First-principles data

Q: What does r²SCAN give for vacancy-assisted Ge migration in Ti3SiC2 [P6_3/mmc, #194] (substituting for Si, as a complex with a vacant Si site)?
A: The Bader charge on Ge in the most stable configuration is -1.03 e, the magnetic moment of Ge in the lowest-energy state is 0 μB, the defect relaxation volume in the ground state is 1.6 Å3, the closest Ge-Ti contact in the lowest-energy structure is 2.68 Å and the closest Ge-Si contact in the lowest-energy structure is 3.09 Å.

Task: estimate the r2SCAN ΔSCF on r2SCAN+rVV10 geometries result for a Si atom (in H3OSi; bonded to 2 H and O, and to 2 O of the surface) of the adsorbed product of the step O-SiH2(NEt2)* + H2O → O-SiH2(OH)* + HNEt2 (earlier: SiH2(NEt2)2 binds at O-H and loses NEt2 as HNEt2) on hydroxylated monoclinic HfO2(-111) surface (2.3 terminal OH/nm², 2.3 bridging OH/nm²) (adsorbed at a surface density of 0.76 × 10¹⁴ per cm²) (remark: its lab check passed, but had no case like this; the product may have lower forms).
Answer: Si 2p3/2 binding energy (referenced to the vacuum level of the adsorbate-free surface, calibrated to one measured line) 106.65 eV

Q: What does rev-vdW-DF2//r2SCAN+rVV10 give for the reaction Sn* + 4 F* + 2 HBr(g) → Sn vacancy + SnF2Br2(g) + 2 HF(g) at a top Sn atom (originally bonded to 5 O and 1 F) on SnO2(110) (rutile, fluorinated, F coverage 9.3 nm⁻²) (A = 1.29 nm² per surface cell) (remark: r2SCAN+rVV10 missed its lab check on which materials etch; sensitive to the slab's thickness)?
A: The net reaction energy per atom removed is 3.52 eV.

Q: What does LAK on r2SCAN geometries give for an O atom (neighbours Ga at 1.92 Å (which has 4 O), Ga at 1.93 Å (4 O), Zn at 1.94 Å (3 O); 2.93 Å from the defect) at an O vacancy holding one H (charge +1; as H on metal; the missing O was bonded to 1 Ga and 3 Zn; nearest metals Ga at 1.9 Å, Zn at 2.0 Å, Zn at 2.5 Å, Zn at 2.6 Å and Zn at 3.5 Å) in non-crystalline Ga-Zn oxide of metal composition Ga:Zn = 1:2 (remark: such values missed their lab check; a learned potential made the glass)?
A: The ¹⁷O QCC (C_Q) is 3.65 MHz and the EFG tensor asymmetry is 0.51.

Q: What does transition-state theory with Eckart tunneling on CCSD(T)//ωB97X-D3(BJ) give for the gas-phase reaction Al(C2H5)(CH3O)2 + CH3OH → Al(CH3O)3 + C2H6 (remark: the same calculation in ωB97M-V missed its lab check on rates; overstated, as the saddle lies below the reactants)?
A: The log10 of the high-pressure-limit rate constant (cm³ molecule⁻¹ s⁻¹) at 100 °C is -13.5, the log10 of the high-pressure-limit rate constant (cm³ molecule⁻¹ s⁻¹) at 200 °C is -13.7, the log10 of the high-pressure-limit rate constant (cm³ molecule⁻¹ s⁻¹) at 300 °C is -13.9 and the log10 of the high-pressure-limit rate constant (cm³ molecule⁻¹ s⁻¹) at 400 °C is -13.9.

Task: estimate the LDA + Kubo-Greenwood on PBEsol geometries result for a-Ru36Ta24C40 (melt-quenched, static structure) (remark: the same calculation in r2SCAN missed its lab check on glasses; some light atoms bonded to each other; a learned potential made the glass).
Answer: ρ(T → 0) 205 uOhm cm

Task: estimate the harmonic transition-state theory on optB88-vdW//rev-vdW-DF2 result for the reaction Si3H8* → SiH3SiH2SiH2* + H* on Si-terminated CoSi2(111) precovered with 3.4 acac per nm² (1.49 nm² cell, acac: acetylacetonate) (remark: the same calculation in rev-vdW-DF2 missed its lab check on clean surfaces' barriers; the layer has a lower arrangement that the search missed).
Answer: log10(k1/s⁻¹), forward step, T = 200 °C -3.6, log10(k1/s⁻¹), forward step, T = 300 °C -1.0, log10(k1/s⁻¹), forward step, T = 400 °C 0.8 and log₁₀ of the reaction probability per gas-surface collision at 300 °C, without blocking by the layer -13.2

Task: estimate the HSE06-D3(BJ)//r2SCAN+rVV10 result for the reaction Zr* + 4 F* + 4 iPrOH(g) → Zr vacancy + Zr(OiPr)4(g) + 4 HF(g) at a top Zr atom (originally bonded to 6 F; already out on the surface, 6.4 Å from its lattice site) on fluorinated (-111) facet of m-ZrO2 carrying 18.0 F per square nanometre (surface: rebuilt, cell area: 1.33 nm²) (remark: r2SCAN+rVV10 missed its lab check on which materials etch; the surface has many rebuilt forms, and lower ones may exist; the surface is metastable, as it has a lower form).
Answer: net reaction energy per atom removed 4.03 eV